## Al(N3)Cl2 [P-1]
r2SCAN+rVV10 results
net magnetic moment μ: 0.0 μB per atom

## rock-salt LaN [Fm-3m]
r2SCAN+rVV10 results
net magnetic moment μ: 0.0 μB per atom

## Li5ReN4 [Pmmn]
r²SCAN results
net magnetic moment μ: 0.0 μB per atom

## V2H [C222]
r²SCAN results
net magnetic moment μ: 0.0 μB per atom

## NaHfF5 [R-3]
r²SCAN results
net magnetic moment μ: 0.0 μB per atom

## RbBa2BiO [P4/mmm]
r2SCAN+rVV10 results
net magnetic moment μ: 0.0 μB per atom

## Ba4Pt5Si3 [R3]
GGA-PBE results
net magnetic moment μ: 0.0 μB per atom

## InAsO4·H2O [P-1]
r2SCAN+rVV10 results
net magnetic moment μ: 0.0 μB per atom

## cubic perovskite RbPbCl3
r2SCAN+rVV10 results
net magnetic moment μ: 0.0 μB per atom

## M'-type LuTaO4
r2SCAN+rVV10 results
net magnetic moment μ: 0.0 μB per atom

## Li2BiInS4 [C2/c]
r²SCAN results
net magnetic moment μ: 0.0 μB per atom

## RbLiMg2Te3 [P3m1]
r2SCAN+rVV10 results
net magnetic moment μ: 0.0 μB per atom

## NaBr [P63/mmc]
r²SCAN results
net magnetic moment μ: 0.0 μB per atom

## CsKAs3 [Fmmm]
r²SCAN results
net magnetic moment μ: 0.0 μB per atom

## La2CdSnO6 [P21/c]
r²SCAN results
net magnetic moment μ: 0.0 μB per atom

## Ho9Ti6TaO28 [P1]
r²SCAN results
remark: 4f moments left out
net magnetic moment μ: 0.0 μB per atom

## Ra2H [P3m1]
r2SCAN+rVV10 results
net magnetic moment μ: 0.2 μB per atom

## SrZn2Al2 [I4/mmm]
r2SCAN+rVV10 results
net magnetic moment μ: 0.0 μB per atom

## TlLuS2 [P-3m1]
r2SCAN+rVV10 results
net magnetic moment μ: 0.0 μB per atom

## LiBaInAs2 [Cccm]
HSE06 results
net magnetic moment μ: 0.0 μB per atom

## Cd3Zn2(PO4)2 [P21/c]
r2SCAN+rVV10 results
net magnetic moment μ: 0.0 μB per atom

## TiReAl [I4mm]
GGA-PBEsol results
net magnetic moment μ: 0.0 μB per atom

## NaVO2(OH)2 [C2]
r²SCAN results
net magnetic moment μ: 0.0 μB per atom

## A15 Nb3Sn [Pm-3n]
r²SCAN results
remark: the magnetic order is undecided
net magnetic moment μ: 0.1 μB per atom